According to r2SCAN, Bi₂Ca₂O₂Se₃ (space group C2/m) has an E_form of -1.65 eV/atom.
At the r2SCAN level, GeRa₂ (space group Fm3̄m) shows a shear modulus of elasticity of 11 GPa and a Young's modulus E of 28 GPa.
According to r2SCAN, In₂IrO₅ (space group R3̄m) (remark: the magnetic order is undecided) has a magnetic moment of 0.12 μB per atom.
According to r2SCAN+U, AlInNi₂O₅ (space group C2/m) has a crystallographic density D_x of 5.99 g/cm^3 and a decomposition energy ΔE_d (compound minus competing phases) of 46 meV atom⁻¹.
At the r2SCAN level, Mn₃PtSb₂ (space group P4̄m2) shows an atomic volume of 19.7 Å3/atom.
According to r2SCAN, H₄LiMn₂ (space group Fd3̄m) has a maximum magnetic moment on an individual atom of 2.22 μ_B, a volume magnetization μ_0M of 1.14 T, a magnitude of the spin polarisation P at the Fermi energy of 5 % and an energy gain of the FM state over the most stable alternative spin configuration of 29 meV per magnetic atom.
At the r2SCAN level, Mn₂O₆Ti (space group P2₁) shows a maximum magnetic moment on an individual atom of 2.43 μ_B, a volume magnetization μ_0M of 0.00 T and an energy gain of the FM state over the most stable alternative spin configuration of -21 meV per magnetic atom.
At the r2SCAN+rVV10 level, As₄HfNi₄ (space group C2/m) shows an atomic volume of 16.3 Å3/atom.
At the PET-OMat, harmonic, on a structure that the potential relaxed and DFT didn't level, CuF₈W (space group P1̄) shows a frequency of the softest zone-centre optic mode with a machine-learning interatomic potential (negative when imaginary) of 3 cm⁻¹, a highest zone-centre mode wavenumber from an ML force field neglecting LO/TO splitting of 723 cm⁻¹, a lowest cell-doubling zone-boundary phonon frequency (MLIP, imaginary modes shown as negative) of -14 cm⁻¹, a largest imaginary phonon frequency from a machine-learning potential (given as negative, 0 if none) of -14 cm⁻¹ and a maximum phonon frequency (machine-learning potential) of 732 cm⁻¹.
According to revTPSS, FeCo2 (space group Immm) has an E_form of 0.03 eV/atom.
At the r2SCAN+rVV10 level, FGaPt₂Se₅ (space group Cmc2₁) shows an atomic volume of 20.6 Å3/atom.
At the r2SCAN level, MnRu₃Si₆ (space group P4̄c2) shows a magnetic moment of 0.00 μB per atom.
At the r2SCAN level, Ir₃Mn₅ (space group Pbam) shows an E_form of -0.43 eV/atom.
At the PBEsol level, FePtSi₂ (space group Pmn2₁) (remark: the magnetic order is undecided) shows a maximum magnetic moment on an individual atom of 0.25 μ_B, a volume magnetization μ_0M of 0.00 T, a magnitude of the spin polarisation P at the Fermi energy of 0.00 % and an energy gain of the FM state over the most stable alternative spin configuration of -1 meV per magnetic atom.
According to r2SCAN+U, BaFeO₂ (space group P3₁21) has an E_form of -2.21 eV/atom.
According to r2SCAN, Au₂GeP₂ (space group I4₁md) has a magnetic moment of 0.00 μB per atom.